r2SCAN+rVV10 run on antipolar Pbca ZrO2 co-doped with 12.5% Y and 6.25% Ge on the cation sublattice and charge-compensated by 3.12% vacancies on the O sublattice, no applied stress, one SQS realization with cell contents Zr26Y4Ge2O62 finished: effective coordination number of Y = 7.0, mean bond length of Y = 2.284 Å, effective coordination number of Zr = 6.5, mean bond length of Zr = 2.140 Å, effective coordination number of Ge = 4.9, mean bond length of Ge = 1.859 Å